Computed values

Zr$_2$InN (0001) [P6$_3$/mmc]/CaHBr (001) [P4/nmm] interface | r2SCAN+rVV10 with HSE06 band edges (remark: this method failed a lab check: a barrier's change between two metals on one substrate) | barrier height Φ$_{Bn}$ 1.03 eV | barrier height Φ$_{Bp}$ 4.13 eV
TiW (110) [Fd$\bar{3}$m] [bcc (110)]/AlGaAs$_2$ (112) [P$\bar{4}$m2] [zincblende (110)] interface | r2SCAN+rVV10 with HSE06 band edges (remark: this method failed a lab check: a barrier's change between two metals on one substrate) | barrier height Φ$_{Bn}$ 0.75 eV | barrier height Φ$_{Bp}$ 1.00 eV
Co$_2$B/GaN (0001) | r2SCAN with HSE06 band edges (remark: this method failed its lab check) | barrier height Φ$_{Bn}$ 1.09 eV | barrier height Φ$_{Bp}$ 2.06 eV
OsB$_2$/ZnO (0001) | r2SCAN with HSE06 band edges (remark: this method failed its lab check) | barrier height Φ$_{Bn}$ -0.54 eV | barrier height Φ$_{Bp}$ 3.04 eV
FeZn13 on GaN(10-10) | r2SCAN with HSE06 band edges (remark: this method failed its lab check) | barrier height Φ$_{Bn}$ 1.21 eV | barrier height Φ$_{Bp}$ 1.94 eV
film of Mo (110) on HfO$_2$ (001) (baddeleyite type) | r2SCAN+rVV10 with HSE06 band edges | barrier height Φ$_{Bn}$ 1.54 eV
Ru$_2$Si/InP (110) | r2SCAN with HSE06 band edges (remark: this method failed a lab check: a barrier's change between two contacts on one III–V crystal; this method failed a lab check: a barrier's change between two nitrides or other such compounds on Si or Ge) | barrier height Φ$_{Bn}$ 0.19 eV | barrier height Φ$_{Bp}$ 1.15 eV
Ag(111) on Si2N2O(010) (sinoite structure) | r2SCAN+rVV10 with HSE06 band edges | barrier height Φ$_{Bn}$ 4.29 eV